DFT results

| Compound | Space group | Case | Theory | Average DOS within approximately ±0.4 eV of the Fermi level [states/eV per atom] |
|---|---|---|---|---|
| LuFeSi | No. 62 | using the ScFeSi cell parameters | OFR2 | 0.922 |